First-principles data

With HISS, we obtain for the (11-20) surface plane of hexagonal SrHOCl in No. 186 (film thickness 8.2 Å) an electron affinity of 1.21 eV.
With HSE06+D3, we obtain for an atomically thin sheet of trigonal H₂Cd₂O₃ in No. 164 (layer count 1) an electron affinity of 2.21 eV.
Calculations on an atomically thin sheet of Mo₃S₅Te with hybrid DFT (HSE06) (remark: doubtful) yield an electron affinity of 3.48 eV.
With HISS, we obtain for an atomically thin sheet of WSe₂ an electron affinity of 3.42 eV.
With DFT (r2SCAN), we obtain for the (100) surface plane of orthorhombic Cd₅S₃SeTe in No. 44 (film thickness 8.5 Å) an electron affinity of 4.13 eV.
With r2SCAN+D3(BJ), we obtain for the (001) surface of KAs in P212121 (11.5 Å film) an electron affinity of 0.80 eV.
With hybrid DFT (HSE06), we obtain for the (11-20) surface plane of trigonal TlCdInBr₆ in No. 149 (film thickness 3.5 Å) an electron affinity of 3.15 eV.
With SCAN+rVV10, we obtain for the (100) surface of K3H2F in Immm (9.7 Å film) an electron affinity of 0.52 eV.
With hybrid DFT (HSE06), we obtain for the (001) surface plane of orthorhombic TlFeBr₃ in No. 62 (film thickness 7.5 Å) an electron affinity of 2.86 eV.
With TASK, we obtain for the (11-20) surface of Al5P2As2Sb in R3m (6.0 Å film) an electron affinity of 4.72 eV.
Calculations on the (11-20) surface plane of rhombohedral YSiO in No. 166 (film thickness 3.8 Å) with HISS yield an electron affinity of 2.97 eV.
With DFT (r2SCAN), we obtain for a (11-20) film of CdInPSe (about 8 Å thick (on the ordered crystal's own axes)) an electron affinity of 4.00 eV.